{"formula": "Mg₂AuAg", "sg": "P4/mmm, #123", "xc": "DFT (PBEsol)", "density of states within about 0.4 eV of the Fermi level [states/eV per atom]": 0.282}
{"formula": "ordered Sn₀.₁₂₅Ge₀.₈₇₅", "sg": "Imm2, #44", "case": "Ge_Sn (q = 0), periodic cell with 32 atoms", "xc": "HISS", "density of states within about 0.4 eV of the Fermi level [states/eV per atom]": 0.017}
{"formula": "Sc₂Al₃Ge₂", "sg": "C2/m, #12", "xc": "r2SCAN+SOC", "density of states within about 0.4 eV of the Fermi level [states/eV per atom]": 0.294}
{"formula": "Cu₅Ge", "sg": "C2/m, #12", "xc": "r2SCAN meta-GGA", "density of states within about 0.4 eV of the Fermi level [states/eV per atom]": 0.290}
{"formula": "MgSc₃S", "sg": "Pm3̄m, #221", "case": "Se_S, 25% Se substitution", "xc": "r2SCAN meta-GGA", "density of states within about 0.4 eV of the Fermi level [states/eV per atom]": 0.772}
{"formula": "WAl₅", "sg": "P6₃22, #182", "case": "Ru_W, on 1 of 6 sublattice sites", "xc": "DFT-LDA", "density of states within about 0.4 eV of the Fermi level [states/eV per atom]": 0.228}
{"formula": "Zr₃IrRhNiAl₃", "sg": "P3, #143", "case": "Zr_Al (q = 0), periodic cell with 27 atoms", "xc": "DFT (PBEsol)", "density of states within about 0.4 eV of the Fermi level [states/eV per atom]": 0.595}
{"formula": "HfZrCS", "sg": "P6̄m2, #187", "xc": "HSE06 hybrid DFT", "density of states within about 0.4 eV of the Fermi level [states/eV per atom]": 0.175}
{"formula": "La₂AgAl₇", "sg": "P4mm, #99", "case": "Pb_Al (site 4 of 5), on 1 of 28 sublattice sites", "xc": "SCAN+rVV10", "density of states within about 0.4 eV of the Fermi level [states/eV per atom]": 0.374}
{"formula": "Hf2ZrN", "sg": "Cmmm", "case": "O substituting for N, 1 in 9", "xc": "DFT (PBEsol)", "density of states within about 0.4 eV of the Fermi level [states/eV per atom]": 0.510}
{"formula": "ZrSc₂Ir₆Co₃", "sg": "C2/m, #12", "xc": "r2SCAN+rVV10", "density of states within about 0.4 eV of the Fermi level [states/eV per atom]": 0.869, "spin polarisation near the Fermi level [%]": -10.66, "largest spin moment on one atom [μB]": 2.029}
{"formula": "MoReSn₂S₈", "sg": "P6̄m2, #187", "xc": "DFT-LDA", "density of states within about 0.4 eV of the Fermi level [states/eV per atom]": 0.249}
{"formula": "ordered PdIn₀.₇₅Al₀.₂₅", "sg": "R3, #146", "case": "Pd_Al (q = 0), periodic cell with 32 atoms", "xc": "HSE06 hybrid DFT", "density of states within about 0.4 eV of the Fermi level [states/eV per atom]": 0.324}
{"formula": "Ni2In-type MnCoGe", "case": "Al_Ge, on 1 of 12 sublattice sites", "xc": "HSE12s", "remark": "doubtful: the cells may be in different spin or electronic states, so their differences needn't come from the stated change", "density of states within about 0.4 eV of the Fermi level [states/eV per atom]": 0.278, "spin polarisation near the Fermi level [%]": -8.91, "net spin moment of the cell [μB]": 61.61, "largest spin moment on one atom [μB]": 4.092}
{"formula": "Ti3VAl2C2", "sg": "P-3m1", "xc": "r2SCAN+SOC", "density of states within about 0.4 eV of the Fermi level [states/eV per atom]": 0.427}
{"formula": "V4AlSe8", "sg": "F-43m", "xc": "DFT (PBEsol)", "density of states within about 0.4 eV of the Fermi level [states/eV per atom]": 0.443, "spin polarisation near the Fermi level [%]": -2.89, "shear modulus (Hill average) [GPa]": 42.44, "Young's modulus (Hill average) [GPa]": 106.9, "elastic constant C11 [GPa]": 118.5, "elastic constant C12 [GPa]": 51.67}
{"formula": "IrO2", "sg": "P42/mnm", "case": "Co substituting for Ir, 25% Co", "xc": "WC+SOC", "density of states within about 0.4 eV of the Fermi level [states/eV per atom]": 0.512}
{"formula": "La₂InGe₂", "sg": "P4/mbm, #127", "case": "Zr_La, 6.25% Zr substitution", "xc": "HSE06 hybrid DFT", "density of states within about 0.4 eV of the Fermi level [states/eV per atom]": 0.372}
{"formula": "211 MAX phase Ta₂AlC", "case": "Sc_Ta, on 1 of 16 sublattice sites", "xc": "HSE06 hybrid DFT", "density of states within about 0.4 eV of the Fermi level [states/eV per atom]": 0.238}
{"formula": "YRh₂As₂", "sg": "P4/nmm, #129", "case": "V_Y (q = 0), periodic cell with 30 atoms", "xc": "HSEsol", "density of states within about 0.4 eV of the Fermi level [states/eV per atom]": 0.446}
{"formula": "Nb₂MoAlC₂", "sg": "P3m1, #156", "case": "V_C (q = 0) (site 4 of 4), periodic cell with 48 atoms", "xc": "BEEF-vdW", "density of states within about 0.4 eV of the Fermi level [states/eV per atom]": 0.425}
{"formula": "TiPdGe", "sg": "P6̄m2, #187", "case": "Ti_Ge (q = 0), periodic cell with 36 atoms", "xc": "r2SCAN meta-GGA", "density of states within about 0.4 eV of the Fermi level [states/eV per atom]": 0.657}
{"formula": "Ga3Al3N4As2", "sg": "P3m1", "case": "Pb substituting for Al (next to 3 N), 1 in 9", "xc": "r2SCAN meta-GGA", "density of states within about 0.4 eV of the Fermi level [states/eV per atom]": 0.077}
{"formula": "RuNi₆Zn", "sg": "P4/mmm, #123", "case": "V_Zn (q = 0), periodic cell with 32 atoms", "xc": "MS-B86bl", "density of states within about 0.4 eV of the Fermi level [states/eV per atom]": 0.924, "spin polarisation near the Fermi level [%]": -16.46, "net spin moment of the cell [μB]": 20.01, "largest spin moment on one atom [μB]": 1.430}